{"compound": "YNb3O6", "space_group": "P6322", "method": "DD-RSH-CAM with spin-orbit coupling", "theoretical bandgap difference (lowest direct − fundamental, DD-RSH-CAM) [eV]": 0.00}
{"compound": "Ti5Si3C(21-30) surface", "space_group": "P6_3/mcm", "method": "r2SCAN", "surface energy [J/m²]": 2.3}
{"compound": "BaLa3Ga4", "space_group": "Pmmn", "method": "r2SCAN", "shear modulus [GPa]": 18, "Young's modulus E [GPa]": 44}
{"compound": "Ba2CdSbP", "space_group": "Cmc21", "method": "r2SCAN+rVV10", "shear modulus [GPa]": 21, "Young's modulus E [GPa]": 51}
{"compound": "B1 MgS", "method": "r2SCAN", "remark": "no self-trapped carrier was found", "self-trapped hole (STH) binding energy [eV]": 0.00}
{"compound": "Li2TiN2", "space_group": "Ibca", "system": "neutral N vacancy, N-rich", "method": "r2SCAN", "E_f [eV]": 4.1}
{"compound": "SrScRh3Sn2", "space_group": "P4/nmm", "method": "r2SCAN+rVV10", "magnetic moment [μB per atom]": 0.0}
{"compound": "Zr5Pt2In4", "space_group": "Pbam", "system": "(210) surface", "method": "r2SCAN", "surface energy [J/m²]": 1.5}
{"compound": "NaScTiO4", "space_group": "Pnma", "method": "HSE06", "theoretical band gap [eV]": 4.2}
{"compound": "Ruddlesden-Popper Sr3Fe2O6", "method": "r2SCAN", "shear modulus [GPa]": 61, "Young's modulus E [GPa]": 155}
{"compound": "ordered YMg0.5Cd1.5AsSe2", "space_group": "Pm", "method": "r2SCAN+rVV10", "crystal density [g/cc]": 5.13, "decomposition energy ΔEd (compound minus competing phases) [meV atom⁻¹]": 53, "cohesion energy [eV/atom]": 3.79}
{"compound": "delafossite CuTaN2", "space_group": "R-3m", "method": "r2SCAN", "shear modulus [GPa]": 67, "Young's modulus E [GPa]": 183}
{"compound": "In2Te5(I)", "space_group": "Cc", "method": "r2SCAN+rVV10", "sliding barrier ΔE_slide [meV/Å^2]": 5.37, "interlayer slip barrier (harder-to-shear interface if there are two) [meV/Å^2]": 5.37}
{"compound": "Ti4C3N", "space_group": "R-3m", "method": "r2SCAN", "shear modulus [GPa]": 211, "Young's modulus E [GPa]": 502}
{"compound": "LiAlSi2As4", "space_group": "Pmn2_1", "method": "r2SCAN", "shear modulus [GPa]": 36, "Young's modulus E [GPa]": 90}
{"compound": "NaYTiNbO6F", "space_group": "P4_122", "method": "HSE06", "magnetic moment [μB per atom]": 0.0}